Calculated properties

| crystal | symmetry | theory | calculated least direct gap with spin-orbit coupling [eV] |
|---|---|---|---|
| Ra3ThS7 | Imm2 | r2SCAN+rVV10 | 2.23 |
| RaCO3 | No. 62 | r²SCAN | 5.02 |
| Bi2Mg2Ba | No. 164 | r2SCAN+rVV10 | 0.54 |
| Ge3SiTe4 | No. 31 | r2SCAN+rVV10 | 0.21 |
| ZrAg3Y3Te8 | No. 166 | r2SCAN+rVV10 | 0.51 |
| CsLi2SbS4 | I-42m | r2SCAN+rVV10 | 2.59 |
| Sc3PtNa3O8 | No. 166 | r²SCAN | 2.37 |
| BeNaSb | No. 194 | r²SCAN | 1.92 |
| TlRbTeSe4 | No. 8 | r2SCAN+rVV10 | 1.05 |
| BiLi2RbI6 | No. 148 | r2SCAN+rVV10 | 2.24 |
| LaLi2SbSe4 | No. 74 | r2SCAN+rVV10 | 1.93 |
| Ti2Ni2GaSb | I-42d | r²SCAN | 0.62 |
| AlAgTl2Cl6 | No. 164 | r2SCAN+rVV10 | 3.44 |
| CaThBr6 | Pmma | r2SCAN+rVV10 | 2.52 |
| Na2AgAcCl6 | R3 | r2SCAN+rVV10 | 4.19 |
| HgK2I3Br | No. 40 | r2SCAN+rVV10 | 2.60 |
| Bi4Mg(P2O7)4 | P1 | r²SCAN | 0.51 |
| Ga2PtBr8 | No. 12 | r2SCAN+rVV10 | 1.99 |
| Cu2TlCs3Br8 | No. 164 | r2SCAN+rVV10 | 0.13 |
| UScAcO6 | No. 163 | r²SCAN | 2.16 |
| RbAuZrS3 | P21/m | r2SCAN+rVV10 | 0.59 |
| CdSb6S8I4 | No. 2 | r2SCAN+rVV10 | 1.70 |
| PbTl2P2O7 | No. 155 | r²SCAN | 3.38 |
| BiRbClF3 | No. 12 | r²SCAN | 4.06 |
| HfRaTeO6 | No. 163 | r²SCAN | 3.30 |
| CuLi2SbS4 | No. 121 | r²SCAN | 1.10 |
| ThRaP2 | No. 166 | r2SCAN+rVV10 | 0.54 |
| Cs2CrUO12I2 | No. 14 | r²SCAN | 2.09 |
| Rb2CuAuH6 | I4/mmm | r²SCAN | 1.82 |
| Ti2Zr3Pb5O15 | No. 35 | r²SCAN | 3.02 |
| SnIBr | No. 156 | r2SCAN+rVV10 | 2.02 |
| RbBaPTe4 | P21/m | r2SCAN+rVV10 | 0.47 |